DFT results

| compound | symmetry | case | functional | remark | energy of substitution [eV] |
|---|---|---|---|---|---|
| γ-triphosphorus pentanitride | - | silicon-on-phosphorus substitution (4-fold site), 1-in-12 replacement | PBEsol | - | 0.5 |
| K3BaSe2Cl | P4/mmm | I substituting for Cl, 1 in 4 | PBEsol+D3 | doubtful: it includes the strain energy of another functional's geometry | 1.0 |
| 3C-germanium carbide | - | aluminum-on-germanium substitution, 1-in-16 replacement | r2SCAN+D3(BJ) | doubtful: it includes the strain energy of another functional's geometry | 0.1 |
| ZnS | P3m1 | Bi substituting for S, 1 in 18 | SevenNet-0 (machine-learned potential) | - | 3.1 |
| ordered W0.5Mo0.5O3 | P4mm | tantalum-on-molybdenum substitution, 1-in-4 replacement | r2SCAN | doubtful: it includes the strain energy of another functional's geometry | -1.5 |
| SnSSe | P3m1 | chlorine-on-sulfur substitution (site 1 of 2), 1-in-8 replacement | PBE+D3(BJ) | - | -0.3 |
| AgSb2AlTe5 | P3m1 | zinc-on-aluminum substitution, 1-in-4 replacement | rev-vdW-DF2 | - | 0.3 |
| WC-type niobium nitride | - | tungsten-on-niobium substitution, 1-in-18 replacement | PBEsol | - | 1.4 |